Q: What does ωB97M-V//ωB97X-D3(BJ) give for the gas-phase abstraction Ti(N(CH3)2)4 + OH → Ti(CH3NCH2)(N(CH3)2)3 + H2O (remark: this method missed its lab check on transition metals' reaction enthalpies)?
A: The reaction enthalpy at 298 K is -127.4 kJ/mol, the Gibbs energy of reaction at 100 °C and 1 bar is -135.5 kJ/mol, the Gibbs energy of reaction at 200 °C and 1 bar is -137.4 kJ/mol, the Gibbs energy of reaction at 300 °C and 1 bar is -139.3 kJ/mol and the Gibbs energy of reaction at 400 °C and 1 bar is -141.1 kJ/mol.

Q: What does r²SCAN-D4//PBE0-D3(BJ) give for the gas-phase reaction Si2H6 + H2O → SiH3(OH) + SiH4 (remark: not checked against measurements)?
A: The reaction enthalpy at 298 K is -78.2 kJ/mol.

Task: estimate the r²SCAN-D4//PBE0-D3(BJ) result for the gas-phase reaction Al(CH2CHCH2)Cl2 → AlCl2 + CH2CHCH2 (remark: not checked against measurements).
Answer: reaction enthalpy at 298 K 251.0 kJ/mol

Task: estimate the CCSD(T)//PBE0-D3(BJ) result for the gas-phase reaction AlEt2Cl + H2O → AlEt2(OH) + HCl (remark: not checked against measurements).
Answer: reaction enthalpy at 298 K 29.4 kJ/mol

Task: estimate the ωB97M-V//ωB97X-D3(BJ) result for the gas-phase oxidative addition Cu(hfac) + Si2H6 → Cu(SiH3)2(hfac) (hfac: hexafluoroacetylacetonate) (remark: this method missed its lab check on transition metals' reaction enthalpies; the bond is only partly broken in the product).
Answer: reaction enthalpy at 298 K -80.3 kJ/mol, Gibbs energy of reaction at 100 °C and 1 bar -23.0 kJ/mol, Gibbs energy of reaction at 200 °C and 1 bar -6.7 kJ/mol, Gibbs energy of reaction at 300 °C and 1 bar 9.5 kJ/mol and Gibbs energy of reaction at 400 °C and 1 bar 25.6 kJ/mol

Q: What does ωB97M-V//PBE0-D3(BJ) give for the gas-phase reaction Sn(OMe)4 + H2S → Sn(OMe)3(SH) + MeOH (remark: not checked against measurements)?
A: The reaction enthalpy at 298 K is -39.9 kJ/mol, the Gibbs energy of reaction at 298 K and 1 bar is -47 kJ/mol, the Gibbs energy of reaction at 500 K and 1 bar is -53 kJ/mol and the Gibbs energy of reaction at 700 K and 1 bar is -59 kJ/mol.

Task: estimate the ωB97M-V//PBE0-D3(BJ) result for the gas-phase reaction Zr(NiPr2)4 → Zr(NHiPr)(NiPr2)3 + propene (remark: not checked against measurements).
Answer: reaction enthalpy at 298 K 32.4 kJ/mol, Gibbs energy of reaction at 298 K and 1 bar -31 kJ/mol, Gibbs energy of reaction at 500 K and 1 bar -73 kJ/mol and Gibbs energy of reaction at 700 K and 1 bar -114 kJ/mol

Task: estimate the ωB97M-V//PBE0-D3(BJ) result for the gas-phase reaction SiCl2I2 → SiCl2I + I.
Answer: reaction enthalpy at 298 K 283.0 kJ/mol

Task: estimate the PW6B95-D3(BJ)//ωB97X-D3(BJ) result for the gas-phase reaction between MoOCl3 and H2O yielding the addition product Mo(OH)2Cl3 (remark: not checked against measurements).
Answer: reaction enthalpy at 298 K 2.0 kJ/mol

Q: What does optB88-vdW//PBE0-D3(BJ) give for the gas-phase reaction Al(CH3CH(CH2)CH3)2I → Al(CH3CH(CH2)CH3)2 + I (remark: not checked against measurements)?
A: The reaction enthalpy at 298 K is 347.7 kJ/mol.

Q: What does ωB97M(2)//PBE0-D3(BJ) give for the gas-phase reaction InH2(hmds) → InH + SiMe3(NHSiMe3) (hmds: bis(trimethylsilyl)amido) (remark: not checked against measurements)?
A: The reaction enthalpy at 298 K is 36.1 kJ/mol.

Q: What does ωB97M-V//PBE0-D3(BJ) give for the gas-phase reaction Sr(iPr-amd)2 + H2O → Sr(OH)(iPr-amd) + HiPr-amd (iPr-amd: N,N'-diisopropylacetamidinato) (remark: not checked against measurements)?
A: The reaction enthalpy at 298 K is 35.7 kJ/mol, the Gibbs energy of reaction at 298 K and 1 bar is 19 kJ/mol, the Gibbs energy of reaction at 500 K and 1 bar is 5 kJ/mol and the Gibbs energy of reaction at 700 K and 1 bar is -8 kJ/mol.

Task: estimate the CCSD(T)//ωB97X-D3(BJ) result for the gas-phase reaction MoF6 + Si(NH2)3 → MoF5 + SiF(NH2)3 (second reactant: a molecular model of a K centre, which is a threefold Si with an unpaired electron; surface modeled: silicon nitride) (remark: not checked against measurements; the pair has a much lower bound form, so the molecule may stay on the site instead).
Answer: reaction enthalpy at 298 K -338.0 kJ/mol

Task: estimate the ωB97M-V//PBE0-D3(BJ) in PySCF result for the gas-phase reaction WCp2H2 + NH3 → WCpH2(NH2) + CpH (remark: not checked against measurements).
Answer: reaction enthalpy at 298 K 194.5 kJ/mol

Q: What does r²SCAN-D4//PBE0-D3(BJ) give for the gas-phase reaction SnMe4 + NH3 → SnMe3(NH2) + CH4 (remark: not checked against measurements)?
A: The reaction enthalpy at 298 K is -24.4 kJ/mol.

Task: estimate the r²SCAN-D4//PBE0-D3(BJ) result for the gas-phase reaction Mo(EtCp)2H2 + H2 → Mo(EtCp)H3 + EtCpH (remark: not checked against measurements; a ground state's spin is unsure).
Answer: reaction enthalpy at 298 K 313.8 kJ/mol

Q: What does ωB97M-V//ωB97X-D3(BJ) give for the gas-phase protolysis WH2Cp2 + HCOOH → WH(HCOO)Cp2 + H2 (remark: this method missed its lab check on transition metals' reaction enthalpies)?
A: The reaction enthalpy at 298 K is -23.8 kJ/mol, the Gibbs energy of reaction at 100 °C and 1 bar is -4.7 kJ/mol, the Gibbs energy of reaction at 200 °C and 1 bar is 0.4 kJ/mol, the Gibbs energy of reaction at 300 °C and 1 bar is 5.2 kJ/mol and the Gibbs energy of reaction at 400 °C and 1 bar is 9.8 kJ/mol.

Task: estimate the ωB97M-V//ωB97X-D3(BJ) result for the gas-phase oxidative addition Ir(MeCp) + H2O → IrH(MeCp)(OH) (remark: this method missed its lab check on transition metals' reaction enthalpies; strong spin-orbit coupling is left out).
Answer: reaction enthalpy at 298 K -269.2 kJ/mol, Gibbs energy of reaction at 100 °C and 1 bar -205.8 kJ/mol, Gibbs energy of reaction at 200 °C and 1 bar -188.7 kJ/mol, Gibbs energy of reaction at 300 °C and 1 bar -171.7 kJ/mol and Gibbs energy of reaction at 400 °C and 1 bar -154.8 kJ/mol

Q: What does RPBE//PBE0-D3(BJ) give for the gas-phase reaction Pt(MeCp)(CH3)3 → Pt(CH3)3 + MeCp (remark: not checked against measurements)?
A: The reaction enthalpy at 298 K is 200.3 kJ/mol.

Task: estimate the r²SCAN-D4//PBE0-D3(BJ) result for the gas-phase reaction SiH3(SiCl3) → SiH2 + SiHCl3.
Answer: reaction enthalpy at 298 K 250.6 kJ/mol

Q: What does PBE0-D3(BJ) give for the gas-phase reaction SnH3(tBu) → SnH4 + Me2C=CH2 (remark: not checked against measurements)?
A: The reaction enthalpy at 298 K is 87.9 kJ/mol and the reaction entropy at 298 K and 1 bar is 150 J/(mol K).

Task: estimate the CCSD(T)//ωB97X-D3(BJ) result for the gas-phase formation of GeCl3OCH3 and HCl from GeCl4 and CH3OH by protonolysis.
Answer: reaction enthalpy at 298 K 10.0 kJ/mol

Task: estimate the PBE0-D3(BJ) result for the gas-phase reaction CH3 → CH2 + H.
Answer: reaction enthalpy at 298 K 453.9 kJ/mol and reaction entropy at 298 K and 1 bar 115 J/(mol K)

Task: estimate the PW6B95-D3(BJ)//ωB97X-D3(BJ) result for the gas-phase reaction MoOF4 + Si(CH3)(OSiH3)3 → MoO(CH3)F3 + SiF(OSiH3)3 (second reactant: a molecular model of a methyl; surface modeled: a low-k organosilicate) (remark: not checked against measurements).
Answer: reaction enthalpy at 298 K -29.4 kJ/mol